DFT results

Compound; Symmetry; System; Theory; Calculated band gap [eV]
IrRuO4; P21/c, monoclinic; -; r²SCAN; 0.00
Ni2PtF8; -; (001)-cut slab, roughly 8 angstroms thick, using the ordered phase's crystallographic axes, outermost fluorine atoms replaced by chlorine; r²SCAN; 1.63
TeAsCl; P63mc, hexagonal; 2D sheet, 3 monolayers; DFT-LDA; 0.00
AgCu3In (001); P-1, triclinic; film thickness 12.1 Å; HSE; 0.00
CsK2Br3; I4/mmm, tetragonal; -; HSEsol; 5.33
Hf2CuGa; Fm-3m, cubic; -; DFT-LDA; 0.00
TaNbMoP3 (010); Cm, monoclinic; film thickness 8.2 Å; HSE; 0.00
HfZn3Ga3; R-3m, rhombohedral; -; r2SCAN+SOC; 0.00